First-principles data

DFT-PBEsol run on SiSn (P3m1) finished: density = 4.554 g cm⁻³, avg. NN distance rNN = 2.517 Å, unit-cell parameter a = 4.203 Å, c = 10.50 Å, average nearest-neighbor distance at the 4-coordinate Sn site = 2.693 Å
DFT-PBE run on Be3CoO4 (Amm2) (remark: not the ground state) finished: density = 3.651 g cm⁻³, avg. NN distance rNN = 1.668 Å, unit-cell parameter a = 2.765 Å, b-axis lattice constant = 6.749 Å, c = 7.310 Å, average nearest-neighbor distance at the 4-coordinate Co site = 1.929 Å